At the MACE-MPA-0 (machine-learned potential) level, a two-dimensional crystal of InAl5Te3Se3 (+1% equibiaxial in-plane strain) shows an energy relative to the unstrained structure of 1.479 meV per atom and an average in-plane stress (tensile positive) of 0.665 N/m.